DFT results

r²SCAN gives tetragonal CrFeNi2 (P4/mmm) an average Bader charge of Cr of 0.58 e, an average Bader charge of Fe of 0.31 e and an average Bader charge of Ni of -0.45 e.

r²SCAN+rVV10 predicts that tetragonal In2Bi (I4/mmm) has an average Bader charge of In of 0.12 e and an average Bader charge of Bi of -0.24 e.

r²SCAN+U gives monoclinic NH5VSe2O7 (P2_1/m) an average Bader charge of N of -1.16 e, an average Bader charge of H of 0.54 e, an average Bader charge of V of 2.17 e, an average Bader charge of Se of 2.09 e and an average Bader charge of O of -1.12 e.

r²SCAN predicts that tetragonal HfTaSb (I4/mmm) has an average Bader charge of Hf of 1.27 e, an average Bader charge of Ta of 0.24 e and an average Bader charge of Sb of -1.51 e.

r²SCAN+rVV10 predicts that hexagonal WMoS4 (P-6m2) has an average Bader charge of W of 1.45 e, an average Bader charge of Mo of 1.31 e and an average Bader charge of S of -0.69 e.

r²SCAN predicts that orthorhombic Hf2Zr3In3 (Immm) has an average Bader charge of Hf of 0.38 e, an average Bader charge of Zr of 0.82 e and an average Bader charge of In of -1.07 e.

r²SCAN+rVV10 gives monoclinic Na2Hf2SnSe6 (C2/m) an average Bader charge of Na of 0.86 e, an average Bader charge of Hf of 2.10 e, an average Bader charge of Sn of 0.98 e and an average Bader charge of Se of -1.15 e.

r²SCAN+rVV10 predicts that monoclinic CsZnAsTe3 (P2_1/m) has an average Bader charge of Cs of 0.77 e, an average Bader charge of Zn of 0.56 e, an average Bader charge of As of 0.29 e and an average Bader charge of Te of -0.54 e.

r²SCAN predicts that tetragonal Y9Mg5Pt4 (P4/mmm) has an average Bader charge of Y of 1.39 e, an average Bader charge of Mg of -0.30 e and an average Bader charge of Pt of -2.75 e.

r²SCAN predicts that tetragonal LaY2Ni2B2N3 (I4/mmm) has an average Bader charge of La of 1.78 e, an average Bader charge of Y of 1.91 e, an average Bader charge of Ni of -0.22 e, an average Bader charge of B of 0.47 e and an average Bader charge of N of -2.04 e.

r²SCAN predicts that triclinic Ni7CuZn4 (P-1) has an average Bader charge of Ni of -0.14 e, an average Bader charge of Cu of -0.01 e and an average Bader charge of Zn of 0.25 e.

r²SCAN+rVV10 predicts that orthorhombic Ba3CeSe7 (Imm2) has an average Bader charge of Ba of 1.44 e, an average Bader charge of Ce of 1.85 e and an average Bader charge of Se of -0.88 e.